crystal	case	functional	remark	result
F⁻-induced Ge–H bond scission in the SiGe model cluster Ge(SiH3)(OH)2–H in water	3 additional explicit H₂O, etchant at 1 mol L⁻¹, associative reaction path	ωB97M-V/C-PCM//B3LYP-D4	this method missed its lab check; the change with temperature is unreliable; ωB97M-V's barriers for Ge and SiGe are far above those from measured etch rates	log10 of the Eyring rate per bond in s⁻¹ (80 °C, 1 mol/L of etchant) -7.2
OH⁻-induced splitting of GaCl2(H2O)-SbH2 (GaSb model cluster) at its Ga–Sb bond under aqueous conditions	hydrolytic pathway, 1 M etchant, 3 added explicit waters	ωB97M-V/C-PCM//B3LYP-D4	this method missed its lab check; the change with temperature is unreliable; the metal has fewer neighbors than in many solids, so may react far more easily than its film; the metal may hold too few waters; ωB97M-V's barriers on metals are below measured ones	log10 of the Eyring rate per bond in s⁻¹ (80 °C, 1 mol/L of etchant) -12.3
aqueous cleavage of the Si-H bond of Si(SiH3)3-H (a cluster model of silicon) by HF with HCl	adduct-free direct pathway, 1 M etchant as a preformed complex, 3 added explicit waters	DLPNO-CCSD(T)/CBS//B3LYP-D4 plus ωB97M-V/SMD solvation	this method missed its lab check; the change with temperature is unreliable	log10 of the Eyring rate per bond in s⁻¹ (80 °C, 1 mol/L of preassociated etchant) -3.5
HF2⁻-induced splitting of Ge(SiH3)F2-SiH3 (SiGe model cluster) at its Ge–Si bond under aqueous conditions	3 additional explicit H₂O, etchant at 1 mol L⁻¹, associative reaction path	LC-ωPBE-D3(BJ)/SMD//B3LYP-D4	this method missed its lab check; the change with temperature is unreliable; B3LYP-D4 and ωB97M-V disagree, so the saddle may be misplaced; ωB97M-V's barriers for Ge and SiGe are far above those from measured etch rates	log10 of the Eyring rate per bond in s⁻¹ (80 °C, 1 mol/L of etchant) -12.7
aqueous cleavage of the Si-O bond of Si(CH3)-O at a corner of the cage Si4O6, whose other corners bear H (a cluster model of a low-k organosilicate) by HF	3 additional explicit H₂O, etchant at 1 mol L⁻¹, associative reaction path	ωB97M-V/C-PCM//B3LYP-D4	this method missed its lab check; the change with temperature is unreliable	log10 of the Eyring rate per bond in s⁻¹ (80 °C, 1 mol/L of etchant) 1.5
Si-C hydrolysis step in acidic wet etching of low-k OSG (modeled by the Si(OSiH3)3-CH3 cluster) with aqueous H3O⁺	3 more waters included explicitly, 1 mol dm⁻³ etchant, proceeds directly with no adduct	LC-ωPBE-D3(BJ)/SMD//B3LYP-D4	this method missed its lab check; the change with temperature is unreliable; probably too high, as the hydronium must stay beside the bond	log10 of the Eyring rate per bond in s⁻¹ (80 °C, 1 mol/L of etchant) -18.5; log10 of the Eyring rate per bond in s⁻¹ (160 °C, 1 mol/L of etchant) -14.4
aqueous cleavage of the Si-O bond of SiF2-O in the ring SiF2O(SiH2O)4 (a cluster model of SiO2) by water	associative pathway in pure water, 3 extra explicit H2O	ωB97M-V/C-PCM//B3LYP-D4	this method missed its lab check; the change with temperature is unreliable	log10 of the Eyring rate per bond in s⁻¹ (80 °C, in pure water) 3.7; log10 of the Eyring rate per bond in s⁻¹ (160 °C, in pure water) 3.6
the aqueous cleavage of the Si-C bond of Si(OH)3-CH2Cl (a cluster model of a low-k film, as made or after a plasma) by acid hydrolysis with H3O⁺	3 further explicit waters, etchant at 1 mol/L, direct path with no adduct	ωB97M-V/C-PCM//B3LYP-D4	this method missed its lab check; the change with temperature is unreliable; probably too high, as the hydronium must stay beside the bond	log10 of the Eyring rate per bond in s⁻¹ (80 °C, 1 mol/L of etchant) -18.2; log10 of the Eyring rate per bond in s⁻¹ (160 °C, 1 mol/L of etchant) -14.4
Si(CH3)3–OSiH3 + H3PO4 (aqueous Si–O cleavage, low-k organosilicate cluster model)	3 more waters included explicitly, 1 mol dm⁻³ etchant, proceeds directly with no adduct	ωB97M-V/C-PCM//B3LYP-D4	this method missed its lab check; the change with temperature is unreliable	log10 of the Eyring rate per bond in s⁻¹ (80 °C, 1 mol/L of etchant) -5.3; log10 of the Eyring rate per bond in s⁻¹ (160 °C, 1 mol/L of etchant) -3.7
aqueous SiCl2(OH)-Cl + H2O reaction (Si–Cl cleavage assisted by HF)	3 additional explicit H₂O, etchant at 1 mol L⁻¹, associative reaction path	ωB97M-V/C-PCM//B3LYP-D4	this method missed its lab check; the change with temperature is unreliable	log10 of the Eyring rate per bond in s⁻¹ (80 °C, 1 mol/L of etchant) 3.1
aqueous cleavage of the Si-Si bond of Si(SiH3)(CH3)(OH)-SiH3 (a cluster model of silicon with carbon) by F⁻	3 additional explicit H₂O, etchant at 1 mol L⁻¹, associative reaction path	r²SCAN-D4/SMD//B3LYP-D4	this method missed its lab check; the change with temperature is unreliable	log10 of the Eyring rate per bond in s⁻¹ (80 °C, 1 mol/L of etchant) 1.7
the aqueous cleavage of the Si-N bond of Si(OH)2-NH in the ring Si(OH)2NH(SiH2NH)2 (a cluster model of silicon nitride) by HF with H3O⁺	3 further explicit waters, etchant at 1 mol/L, its parts already together, associative path	PBE0-D3(BJ)/SMD//B3LYP-D4	this method missed its lab check; the change with temperature is unreliable; ωB97M-V's Si-N barriers are far below those from measured etch rates	log10 of the Eyring rate per bond in s⁻¹ (80 °C, 1 mol/L of preassociated etchant) 7.6
the aqueous cleavage of the Zn-O bond of Zn(OH)(H2O)2-OZn(OH)(H2O)2 (a cluster model of an oxide of In, Ga, Zn or Sn, such as IGZO or ITO) by water (helped by NH3)	3 further explicit waters, etchant at 1 mol/L, hydrolysis	ωB97M-V/C-PCM//B3LYP-D4	this method missed its lab check; the change with temperature is unreliable; the metal has fewer neighbors than in many solids, so may react far more easily than its film; the metal may hold too few waters; ωB97M-V's barriers on metals are below measured ones; forms with a further bridge, which can be much lower, were left out	log10 of the Eyring rate per bond in s⁻¹ (80 °C, 1 mol/L of etchant) 2.8
Si(NH2)2F-NHSiH3 + H3PO4 reaction in water (Si–N bond breaking, silicon nitride cluster model)	3 additional explicit H₂O, etchant at 1 mol L⁻¹, associative reaction path	DLPNO-CCSD(T)/CBS//B3LYP-D4 plus ωB97M-V/SMD solvation	this method missed its lab check; the change with temperature is unreliable; probably overstates the barrier, as another protonated group would leave first; ωB97M-V's Si-N barriers are far below those from measured etch rates	log10 of the Eyring rate per bond in s⁻¹ (80 °C, 1 mol/L of etchant) 8.5; log10 of the Eyring rate per bond in s⁻¹ (160 °C, 1 mol/L of etchant) 7.9
OH⁻ attack on SiH(OH)2–OSiH3 (molecular model of HSQ) in water with cleavage of the Si–O bond	3 additional explicit H₂O, etchant at 1 mol L⁻¹, associative reaction path	DLPNO-CCSD(T)/CBS//B3LYP-D4 plus ωB97M-V/SMD solvation	this method missed its lab check; the change with temperature is unreliable	log10 of the Eyring rate per bond in s⁻¹ (80 °C, 1 mol/L of etchant) 4.8
H3O⁺-assisted cleavage of the Si-Si bond in the silicon model cluster SiH2(SiH3)-SiH3 by HF in water	adduct-free direct pathway, 1 M etchant as a preformed complex, 3 added explicit waters	ωB97M-V/C-PCM//B3LYP-D4	this method missed its lab check; the change with temperature is unreliable	log10 of the Eyring rate per bond in s⁻¹ (80 °C, 1 mol/L of preassociated etchant) -12.1
the aqueous cleavage of the Si-O bond of Si(OH)-O at a corner of the prism Si6O9, on the edge between its two triangles, whose other corners bear H (a cluster model of SiO2) by HF with H3O⁺	3 further explicit waters, etchant at 1 mol/L, its parts already together, associative path	r²SCAN-D4/SMD//B3LYP-D4	this method missed its lab check; the change with temperature is unreliable	log10 of the Eyring rate per bond in s⁻¹ (80 °C, 1 mol/L of preassociated etchant) 1.3
Cl⁻ attack on an Al(OH)2(H2O)-NHAl(OH)2(H2O) cluster representing AlN with Al–N bond rupture in aqueous medium	with 3 extra explicit water molecules and 1 M etchant, route where the new group first attaches to the metal	ωB97M-V/C-PCM//B3LYP-D4	this method missed its lab check; the change with temperature is unreliable; the metal has fewer neighbors than in many solids, so may react far more easily than its film; the metal may hold too few waters; ωB97M-V's barriers on metals are below measured ones; forms with a further bridge, which can be much lower, were left out	log10 of the Eyring rate per bond in s⁻¹ (80 °C, 1 mol/L of etchant) 5.1
aqueous oxidation of the Si-H bond of Si(SiH3)(NH2)(OH)-H (a cluster model of silicon with nitrogen) by peracetic acid	with 3 extra water molecules treated explicitly, 1 mol L⁻¹ etchant, oxidation via a multistep mechanism	LC-ωPBE-D3(BJ)/SMD//B3LYP-D4	this method missed its lab check; the change with temperature is unreliable; probably overstates the barrier, as another protonated group would leave first	log10 of the Eyring rate per bond in s⁻¹ (80 °C, 1 mol/L of etchant) 2.1
Ge–Si bond oxidation in Ge(SiH3)2F-SiH3 (SiGe cluster model) by aqueous H2O2	with 3 extra water molecules treated explicitly, 1 mol L⁻¹ etchant, oxidation via a multistep mechanism	LC-ωPBE-D3(BJ)/SMD//B3LYP-D4	this method missed its lab check; the change with temperature is unreliable; ωB97M-V's barriers for Ge and SiGe are far above those from measured etch rates	log10 of the Eyring rate per bond in s⁻¹ (80 °C, 1 mol/L of etchant) -7.0
aqueous reaction Zn(OH)(H2O)2-OSn(OH)3 + HCl (Zn-O scission, cluster model of In, Ga, Zn or Sn oxide, e.g. IGZO, ITO)	3 more waters included explicitly, 1 mol dm⁻³ etchant with its components already associated, metal first takes up the new ligand	PBE0-D3(BJ)/SMD//B3LYP-D4	this method missed its lab check; the change with temperature is unreliable; the metal has fewer neighbors than in many solids, so may react far more easily than its film; the metal may hold too few waters; ωB97M-V's barriers on metals are below measured ones; forms with a further bridge, which can be much lower, were left out	log10 of the Eyring rate per bond in s⁻¹ (80 °C, 1 mol/L of preassociated etchant) 8.8
aqueous cleavage of the Si-O bond of Si(C3H7)(OH)2-OSiH3 (a cluster model of a low-k film or a silane's monolayer) by HF2⁻	3 additional explicit H₂O, etchant at 1 mol L⁻¹, associative reaction path	LC-ωPBE-D3(BJ)/SMD//B3LYP-D4	this method missed its lab check; the change with temperature is unreliable; a lower path may exist	log10 of the Eyring rate per bond in s⁻¹ (80 °C, 1 mol/L of etchant) 0.5
the aqueous cleavage of the Ge-H bond of GeH(SiH3)2-H (a cluster model of SiGe) by HF2⁻	3 further explicit waters, etchant at 1 mol/L, direct path with no adduct	r²SCAN-D4/SMD//B3LYP-D4	this method missed its lab check; the change with temperature is unreliable; ωB97M-V's barriers for Ge and SiGe are far above those from measured etch rates	log10 of the Eyring rate per bond in s⁻¹ (80 °C, 1 mol/L of etchant) -6.7
the aqueous cleavage of the Ge-H bond of Ge(SiH3)(OH)2-H (a cluster model of SiGe) by HF	3 further explicit waters, etchant at 1 mol/L, direct path with no adduct	r²SCAN-D4/SMD//B3LYP-D4	this method missed its lab check; the change with temperature is unreliable; a lower path may exist; ωB97M-V's barriers for Ge and SiGe are far above those from measured etch rates	log10 of the Eyring rate per bond in s⁻¹ (80 °C, 1 mol/L of etchant) -1.7